Calculated properties

Calculations on orthorhombic Hf₃Zr (space group Pmm2) with r²SCAN yield a stiffness coefficient c11 of 184 GPa, a stiffness coefficient c12 of 65.1 GPa, a stiffness coefficient c13 of 69.8 GPa, a stiffness coefficient c22 of 194 GPa, a stiffness coefficient c23 of 64.8 GPa and a stiffness coefficient c33 of 183 GPa.

Calculations on monoclinic CHKN₄O (space group P2₁/c) with r2SCAN+rVV10 yield a stiffness coefficient c11 of 24.0 GPa, a stiffness coefficient c12 of 8.3 GPa, a stiffness coefficient c13 of 26.8 GPa, a stiffness coefficient c22 of 39.3 GPa, a stiffness coefficient c23 of 11.8 GPa and a stiffness coefficient c33 of 44.0 GPa.

With r2SCAN+rVV10, we obtain for monoclinic Ga₂Te₂S (space group Cc) a stiffness coefficient c44 of 16.9 GPa, a stiffness coefficient c55 of 15.1 GPa, a stiffness coefficient c66 of 22.5 GPa, a stiffness coefficient c15 of -3.2 GPa, a stiffness coefficient c25 of 0.9 GPa and a stiffness coefficient c35 of -5.4 GPa.

Calculations on tetragonal Cs₂In₃ (space group I4/mmm) with r²SCAN yield a stiffness coefficient c11 of 48.2 GPa, a stiffness coefficient c12 of 0.0 GPa, a stiffness coefficient c13 of 8.9 GPa, a stiffness coefficient c33 of 26.9 GPa, a stiffness coefficient c44 of 9.9 GPa and a stiffness coefficient c66 of 8.9 GPa.

With r2SCAN+rVV10, we obtain for triclinic C₁₂H₈N₂NaO₈P (space group P1̄) a stiffness coefficient c45 of -0.9 GPa, a stiffness coefficient c46 of 0.4 GPa and a stiffness coefficient c56 of 0.4 GPa.

Calculations on TiCo6Al5 (space group Cmmm) with r²SCAN yield a stiffness coefficient c11 of 358 GPa, a stiffness coefficient c12 of 55.3 GPa, a stiffness coefficient c13 of 107 GPa, a stiffness coefficient c22 of 359 GPa, a stiffness coefficient c23 of 106 GPa and a stiffness coefficient c33 of 351 GPa.

With r²SCAN, we obtain for monoclinic VMoMn₄ (space group C2) a stiffness coefficient c46 of -1.3 GPa.

Calculations on triclinic MgZnNiMnTi₄O₁₂ (space group P1) with r2SCAN+U yield a stiffness coefficient c44 of 68.9 GPa, a stiffness coefficient c55 of 79.3 GPa, a stiffness coefficient c66 of 77.4 GPa, a stiffness coefficient c14 of -26.8 GPa, a stiffness coefficient c15 of 1.3 GPa and a stiffness coefficient c16 of 2.9 GPa.